## Ga4CdAs4S [R3m, no. 160]
HSE06+D3 results
calculated band gap: 1.47 eV

## Cs2SiO2S [C2/m, no. 12]
HSE06 results
calculated band gap: 4.76 eV

## Tl2S3 [Cmc2_1, no. 36]
GW (G0W0 from r²SCAN) results
calculated band gap: 1.51 eV

## ZrP2Se6 [R3, no. 146]
r²SCAN+rVV10 results
calculated band gap: 1.76 eV

## Zn4TeSe3 [R3m]
HSE06 results
calculated band gap: 1.48 eV

## PdSm2O4 [P2_1/c, no. 14]
HSE06 results
remark: 4f levels left out
calculated band gap: 1.66 eV

## BaCaSn [Pnma]
G0W0 with spin-orbit coupling results
calculated band gap: 0.69 eV

## LiSnPO5H [P-1, no. 2]
HSE06 results
calculated band gap: 3.93 eV

## InGeSe3 [P-31m, no. 162]
GW (G0W0 from HSE06) results
calculated band gap: 1.73 eV

## VCuP2S6 [P1, no. 1]
HSE06 results
calculated band gap: 1.91 eV

## TeS2 [R-3m, no. 166]
HSE06 results
calculated band gap: 0.78 eV

## Ag2BaSiTe4 [I-42m, no. 121]
HSE06 results
calculated band gap: 0.61 eV

## VS [P6_3/mmc, no. 194]
HSE06 results
calculated band gap: 2.67 eV

## PbPr2H2 [I4/mmm, no. 139], non-spin-polarized
r²SCAN results
remark: 4f levels left out
calculated band gap: 0.00 eV

## V2CuO6 [P-1, no. 2]
HSE06 results
calculated band gap: 3.32 eV

## Ti11Ba4O26 [P1, no. 1]
r²SCAN+U results
calculated band gap: 3.17 eV

## KCuZnTe2 [I-4m2]
r²SCAN+rVV10 results
calculated band gap: 1.36 eV

## SnMn3Ge2 [P6/mmm, no. 191]
r²SCAN results
calculated band gap: 0.00 eV

## MgCu4Sn-type Ni4MgGd
r²SCAN results
calculated band gap: 0.00 eV

## Ti2HfN2 [R-3m, no. 166]
r²SCAN results
calculated band gap: 0.00 eV

## Sr10MnRu4O20 [I4/m]
HSE06 results
calculated band gap: 0.46 eV

## GeSi2O6 [C2]
r²SCAN results
calculated band gap: 5.58 eV

## In2CuLiS4 [I-4, no. 82]
r²SCAN results
calculated band gap: 1.15 eV

## MgSeO3 [Pnma, no. 62]
HSE06 results
calculated band gap: 5.61 eV

## Rh5Sr2B4 [Fmmm, no. 69]
r²SCAN results
calculated band gap: 0.00 eV

## Ca5Te4S [Immm, no. 71]
HSE06 results
calculated band gap: 2.27 eV

## Ti3Se [Cmcm, no. 63]
r²SCAN results
calculated band gap: 0.00 eV

## CaBPO5 [P3121]
r²SCAN results
calculated band gap: 6.22 eV

## CrBa3O6 [Cmc2_1, no. 36]
HSE06 results
calculated band gap: 1.86 eV

## Ba2TeCl2 [P-3m1, no. 164]
HSE06 results
calculated band gap: 3.73 eV

## FeVP [Pnma, no. 62]
r²SCAN results
calculated band gap: 0.00 eV

## BaMg2Se3 [Immm]
HSE06 results
calculated band gap: 2.43 eV